Simulation summary

LAK on r2SCAN geometries predicts that an O atom (bonded to 3 Ga; 3.25 Å from the defect) at an O vacancy holding two H (charge +2; as one H on metal and a hydroxyl; the missing O was bonded to 2 Ga and 2 Zn; nearest metals Ga at 1.8 Å, Zn at 2.2 Å, Ga at 2.3 Å, Zn at 2.5 Å and Ga at 3.2 Å) in a-GaZnO (Ga:Zn = 5:1) (remark: such values missed their lab check; a learned potential made the glass) has an electric quadrupole coupling constant C_Q of the O-17 nucleus of 5.69 MHz.
RPBE ΔSCF on r2SCAN+rVV10 geometries predicts that a Zn atom (bonded to 2 C, and to 2 Si and Ni of the surface) of intact adsorbed ZnMe2 on bare NiSi(010), in the setting Pnma, whose b is the shortest axis (coverage 0.89 per nm²) (remark: its lab check passed, but had no case like this; the thin slab distorts; the surface is metastable, as it has a lower form; its calibration, in a metal, may not carry over; at best metastable, as a reacted form is lower) has a Zn 2p3/2 core-electron binding energy (CEBE) from E$_F$ on a scale anchored to one measured line of 1021.13 eV.
optB88-vdW//r2SCAN+rVV10 predicts that the reaction [C8H20NSi]* + HfCl4 → Cl* + [C8H20NSi]HfCl3* at a full inhibitor layer of butyl(dimethylamino)dimethylsilane (bound by SiMe2(nBu)(NMe2) → SiC8H20N* + ½ H2; 2.0 per nm²), less one molecule per cell, on pristine W(110) (1.48 nm² cell) (remark: not checked against measurements) has a reaction energy from the separated reactants to the adsorbed products of 0.18 eV.
dielectric-dependent range-separated hybrid r2SCAN gives Sb substitutional at the Ga site of freestanding single-layer GaS (remark: such values missed their lab check) an E(2+/1+) - E$_{VBM}$ of 0.91 eV, an E$_{CBM}$ - E(2+/1+) of 3.38 eV, a (+2/+1) transition level referenced to vacuum of -6.42 eV, an E(1+/0) - E$_{VBM}$ of 1.55 eV, an E$_{CBM}$ - E(1+/0) of 2.74 eV and a (+1/0) transition level referenced to vacuum of -5.78 eV.
r2SCAN predicts that a Si vacancy near the interface of SiO2 on Si(110) (1.0 Å into the Si from interface 1, at a site bonded to 1 O + 3 Si) (remark: one site in one model; one charge is only metastable; includes a wider rearrangement of the stack; the same calculation in HSE06 missed its lab check) has an E$_t$ − E$_v$ (+1/0), Si of -0.02 eV, an E$_t$ − E$_v$ (0/-1), Si of 0.79 eV and an E$_t$ − E$_v$ (-1/-2), Si of 1.19 eV.
r2SCAN gives C on Si's site at the intrinsic stacking fault on (111) in Si [Fd-3m] (charge 0) (remark: not checked against measurements) a ΔE$_{seg}$ (site adjacent to the fault plane, nearest position, negative = segregation favored) of 0.059 eV, an E$_{seg}$ at the most stable site near the fault, negative for binding of 0.003 eV and a change in fault energy per 1% of sites, estimated for a dilute random solid solution of -1.2 mJ/m².
PBEsol (partly with r2SCAN force constants) + T-matrix predicts that Be on Ga's site in zinc-blende GaAs [F-43m] (charge -1) (remark: not checked against measurements; the defect's scattering is probably a little low; a weak resonance can come from the cell's size) has a phonon frequency at the scattering resonance of 3.3 THz.
transition-state theory on optB88-vdW//r2SCAN+rVV10 gives the reaction RuO4 → RuO3* + O* at a full inhibitor layer of hexanethiol (bound by HexSH → C6H13S* + ½ H2; 5.7 per nm²) on pristine Ru(0001) (1.57 nm² cell, gas at 10 Pa) (remark: not checked against measurements; each molecule is taken to wait as the bound ion; from a constrained structure, not a true saddle; other bonds change too; the adsorbed precursor is ionized, so this holds only at about one per cell; the inhibitors move aside, over an unknown barrier; the top may be a constrained point on the way into the layer; with estimated vibrations) a log10 of net reaction events per site per second at 150 °C, disregarding competing reactions of -3.4, a log10 of net reaction events per site per second at 250 °C, disregarding competing reactions of -1.9 and a log10 of net reaction events per site per second at 350 °C, disregarding competing reactions of -1.4.